DFT results

We ran r2SCAN+rVV10 on Mn substituting for Mg (site 6 of 6) in Mg4YCu in Cmmm (1 in 32) and found that its DOS near EF (about ±0.4 eV) is 0.506 states/eV per atom, its spin polarisation near the Fermi level is -1.90 %, its cell spin magnetic moment is 4.12 μB and its largest local spin magnetic moment μ_spin is 4.362 μB.